formula  case  method  remark  result
O vacancy near the interface of SiO2 on Si-strained Si0.5Ge0.5(001)  2.0 Å into the amorphous SiO2 from interface 1, total charge +1, reaction: among the atoms of Si-H-Si, a step that breaks Si-H and forms Si-Si and O-H  DFT-HSE06  one path at one site in one model; a more direct path may be much lower; not checked against measurements  forward barrier 2.70 eV
unbroken Si-O bond near the SiO2-on-Si(001) interface  0.5 Å into the Si from interface 1, total charge 0, reaction: Si-O + H2 → Si-H + H-O  DFT-HSE06  one path at one site in one model; not checked against measurements  forward barrier 2.06 eV; reverse barrier 1.09 eV; reaction energy (final less initial state) 0.97 eV
regular Si-O bond near the interface of HfO2/nitrided SiO2 on Si(001)  1.4 Å into the amorphous SiO2 from interface 2, the first interface of SiO2 with HfO2, total charge 0, reaction: Si-O + H2 → Si-H + H-O  DFT-r2SCAN  one path at one site in one model; an end point may not be fully relaxed; the path dips below its start; the reactants have a lower arrangement; not checked against measurements  forward barrier 2.08 eV; reaction energy (final less initial state) 1.57 eV
As DB [one Al, one Ga, one In back-bonded] near the Al2O3/As-terminated In0.5Ga0.5As(001) interface  1.0 Å into the In0.5Ga0.5As from interface 2, the lower As-terminated (001) face of In0.5Ga0.5As against Al2O3, total charge 0, reaction: As• + H2S → As-SH + H  DFT-r2SCAN  one path at one site in one model; the released atom ends up bonded, not free; an end point may not be fully relaxed; more than one step, with one saddle converged; the path dips below its start; HSE06 and r2SCAN have different tops; not checked against measurements  forward barrier 0.48 eV
trivalent silicon defect bonded to three oxygen atoms near the interface of SiO2 on the polar faces of 4H-SiC  4.6 Å into the amorphous SiO2 from interface 1, the Si face, (0001), of 4H-SiC against SiO2, total charge 0, reaction: Si-H + H2S → Si-SH + H2  DFT-HSE06  one path at one site in one model; an end point may not be fully relaxed; not checked against measurements  forward barrier 2.00 eV
a-HfO2/a-SiO2 interface with a nearby oxygen vacancy  0.6 Å into the amorphous HfO2 from interface 2, total charge +2, reaction: H in the O vacancy + H on a nearby anion → the vacancy + H2  DFT-HSE06  one path at one site in one model; may include a change elsewhere in the stack; the reactants have a lower arrangement; not checked against measurements  forward barrier 1.39 eV
regular Si–O bond near the SiO2/Si0.75Ge0.25(001) interface, with the Si0.75Ge0.25 strained to Si  0.8 Å into the amorphous SiO2 from interface 1, total charge 0, reaction: Si-O + HF → Si-F + H-O  r2SCAN+rVV10  one path at one site in one model; not checked against measurements  forward barrier 1.72 eV; reverse barrier 0.40 eV; reaction energy (final less initial state) 1.32 eV
(Al2Ga)≡N• dangling bond near the Si3N4/polar Al0.25Ga0.75N interfaces  0.8 Å into the Al0.25Ga0.75N from interface 2, the N face, (000-1), of Al0.25Ga0.75N against Si3N4, total charge 0, reaction: N-H → bare N + H on a nearby anion  HISS  one path at one site in one model; not checked against measurements  forward barrier 1.07 eV; reverse barrier 1.00 eV; reaction energy (final less initial state) 0.08 eV